DFT results

crystal	functional	remark	result
interface between crystalline TaTiN$_{2}$ and amorphous ZrO$_{2}$, interfacial oxygen 4.5 nm⁻²	r2SCAN	a learned potential made the glass	work function of the parted electrode 6.139 eV
interface between largely disordered Ba$_{3}$Zr and amorphous ZrO$_{2}$, interfacial oxygen 7 nm⁻²	r2SCAN	a learned potential made the glass	work function of the parted electrode 2.651 eV
interface between largely disordered AlPt and amorphous HfO$_{2}$, interfacial oxygen 2 nm⁻²	r2SCAN	a learned potential made the glass	work function of the parted electrode 4.898 eV; unrelaxed work of separation 3.287 J/m²
Mn3Mo on amorphous HfO2	r2SCAN	a learned potential made the glass	work function of the parted electrode 4.071 eV; unrelaxed work of separation 2.953 J/m²
crystalline Ta3Ru on amorphous ZrO2 with 7 O/nm² between them	r2SCAN	a learned potential made the glass	work function of the parted electrode 5.002 eV; unrelaxed work of separation 2.749 J/m²
interface between crystalline Ti$_{3}$YC$_{4}$ and amorphous Al$_{2}$O$_{3}$, interfacial oxygen 7 nm⁻²	r2SCAN	a learned potential made the glass	work function of the parted electrode 4.337 eV
AuSi on amorphous Al2O3	r2SCAN	a learned potential made the glass	work function of the parted electrode 4.822 eV; unrelaxed work of separation 1.363 J/m²
interface between largely disordered PdY and amorphous ZrO$_{2}$	r2SCAN	a learned potential made the glass	work function of the parted electrode 3.009 eV; unrelaxed work of separation 4.055 J/m²
interface between NbTi and amorphous ZrO$_{2}$	r2SCAN	a learned potential made the glass	work function of the parted electrode 3.688 eV; unrelaxed work of separation 4.071 J/m²
interface between Y$_{3}$Cd and amorphous Al$_{2}$O$_{3}$	r2SCAN	a learned potential made the glass	work function of the parted electrode 3.015 eV
interface between largely disordered Lu$_{3}$Ru and amorphous HfO$_{2}$	r2SCAN	a learned potential made the glass	work function of the parted electrode 3.071 eV; unrelaxed work of separation 4.253 J/m²
interface between crystalline Mo$_{3}$ZrN$_{4}$ and amorphous Al$_{2}$O$_{3}$, interfacial oxygen 4.5 nm⁻²	r2SCAN	a learned potential made the glass	work function of the parted electrode 5.465 eV
interface between largely disordered Al$_{3}$Ti and amorphous HfO$_{2}$, interfacial oxygen 4.5 nm⁻²	r2SCAN	a learned potential made the glass	work function of the parted electrode 4.379 eV
crystalline Hf3VN4 on amorphous HfO2 with 7 O/nm² between them	r2SCAN	a learned potential made the glass	work function of the parted electrode 5.314 eV
crystalline ScVN2 on amorphous Al2O3 with 7 O/nm² between them	r2SCAN	a learned potential made the glass	work function of the parted electrode 4.731 eV
interface between Co$_{3}$Zr and amorphous HfO$_{2}$	r2SCAN	a learned potential made the glass	work function of the parted electrode 3.577 eV; unrelaxed work of separation 2.836 J/m²